## GaMe3 adsorbed on GaN(0001), with H on three in four of the top Ga atoms, coverage 0.95 per nm², intact
r2SCAN+rVV10 results
remark: the slab has an unscreened polarization field; at best metastable, as a reacted form is lower in r2SCAN+rVV10; a bond of the surface opens
substrate deformation energy E_def,sub: 0.97 eV
deformation energy of the adsorbate: 1.55 eV
adsorbate-surface interaction energy E_int at the adsorbed geometry: -3.76 eV
nonlocal correlation contribution to the adsorption energy (dispersion): -0.50 eV

## Hf(NMe2)4 adsorbed on GaAs(110), with one OH on each top Ga and one H on each top As, coverage 0.74 per nm², intact
r2SCAN+rVV10 results
remark: the surface is metastable, as it has a lower form; at best metastable, as a reacted form is lower in r2SCAN+rVV10; a bond of the surface opens
substrate deformation energy E_def,sub: 1.80 eV
deformation energy of the adsorbate: 1.46 eV
adsorbate-surface interaction energy E_int at the adsorbed geometry: -5.13 eV
nonlocal correlation contribution to the adsorption energy (dispersion): -0.68 eV